Calculated properties

According to r2SCAN+U, tetragonal Au$_{4}$WO$_{5}$(120) [I4, no. 79] (remark: perhaps lowered by a distortion) has a surface formation energy of 0.70 J/m^2.

According to r2SCAN meta-GGA, hexagonal Y$_{8}$CuP$_{5}$S$_{3}$ [P6$_{3}$/mmc, no. 194] has a volume per atom of 21.3 Å3/atom.

At the r2SCAN meta-GGA level, cubic Tb$_{4}$MgGa$_{6}$Al$_{6}$ [Im-3m, no. 229] shows a modulus of rigidity of 43 GPa and a modulus of elasticity of 109 GPa.

At the r2SCAN meta-GGA level, cubic Pt$_{6}$AlSn(110) [Fm-3m, no. 225] shows an E$_{vac}$ − E$_{F}$ of 4.66 eV.